Calculated properties

Within DFT-r2SCAN, palmierite-type Sr3V2O8(0001) (Sr termination above 3 O) is found to have an E_surf of 0.8 J m⁻².
Within DFT-r2SCAN, the (10-10) surface of Ta2V3Si (space group P63/mmc) (ending in half a plane of Si over 2 V) is found to have an E_surf of 2.6 J m⁻².